Calculated properties

MS2 gives cubic Mn2CuO4 [Fd-3m] (parallel spins) a net magnetic moment of 0.71 μB/atom.
r2SCAN gives hexagonal Mn6BGe2 [P-62m] ([11-20] axis strained uniaxially by +0.5%) a net magnetic moment of 2.09 μB/atom.